- a Si dangling bond (backed by two O and one Si) with added NH2 near the interface of SiO2 on Si(001) (model 2), 0.9 Å into the amorphous SiO2 from interface 1: r2SCAN meta-GGA (remark: one site in one model; a nearby site is lower; a lower state of another sort isn't counted; the site was built around H, so may be tight; a lower structure may be missing; its depth differs with its charge; not checked against measurements) binding energy of NH₂ at the defect relative to a free NH₂ radical (positive if bound), same charge 0 before and after 4.36 eV